DFT results

Within RPBE//rev-vdW-DF2, CCCCC on Ir(111) (remark: the same calculation in rev-vdW-DF2 missed its lab check) is found to have a formation energy (against CH4(g) and H2(g)) of 10.39 eV.
Ti-Si divacancy in titanium monosilicide [Pnma] was studied in RPBE + transition-state theory with r2SCAN vibrations (remark: the same calculation in r2SCAN missed its lab check on diffusion in compounds), where its log10 of the defect's own diffusion coefficient in cm²/s at 300 °C (along b) equals -13.0.
The reaction HBr(g) → Br(surface) + 1/2 H2(g) on Br-adsorbed Cu(100) (θ = 15.8 Br/nm², initially adsorbate-free surface) (surface unit cell of 1.01 nm²) was studied in rev-vdW-DF2//r2SCAN+rVV10 (remark: r2SCAN+rVV10 missed its lab check; a rebuilt layer, which a real surface needn't reach), where its mean reaction energy (from zero up to this coverage) equals -0.74 eV.
the gas-phase reaction [Y(NHMe)3]2 → 2 Y(NHMe)3 was studied in r2SCAN-D4//PBE0-D3(BJ) (remark: not checked against measurements), where its dissociation enthalpy at 298 K equals 241.9 kJ/mol.